PET-OMat-S (machine-learned potential) predicts that a neutral Si vacancy in MnFeSi2 (P4/mmm) (32-atom cell, from the pure elements) has a formation enthalpy of 2.21 eV.
HSE06 predicts that a nitrogen substitutional on arsenic (site 6 of 8) in ordered Ga0.75Al0.25As (P3m1, No. 156) (1 in every 24 substituted) (remark: doubtful: it includes the strain energy of another functional's geometry) has a substitution energy of 1.03 eV.
PBEsol+DMFT gives copper iodide (CuI3) (P-1, No. 2) a largest persistent d-electron local moment in the paramagnet of 0.014 Bohr magnetons and a largest instantaneous d-electron local moment of 0.257 Bohr magnetons.
optB88-vdW gives an indium substitutional on zinc in La2Rh3Zn intermetallic (R-3m, No. 166) (1 in every 4 substituted) a near-Fermi-level density of states (DOS, window half-width ≈ 0.4 eV) of 0.475 states/eV per atom.
optB88-vdW predicts that lanthanum ruthenium silicide (La2RuSi) (R3m, No. 160) has a near-Fermi-level density of states (DOS, window half-width ≈ 0.2 eV) of 0.930 states/eV per atom and an average band velocity magnitude at E_F of 2.350 10⁵ m/s.
PET-OMAD-S (machine-learned potential) gives strontium niobium vanadium oxide (Sr5Nb3VO15) (P3m1, No. 156) a maximum zone-centre vibrational frequency of the computational cell of 860.8 cm^-1.
HSE06 gives Zn3BeSe2S2 (Cmm2, No. 35) a formation energy per atom of -0.93 eV atom⁻¹.
r2SCAN gives a neutral La interstitial in La4Cu3S4O4 (Fmm2) (30-atom cell, from the pure elements) a formation enthalpy of -0.98 eV.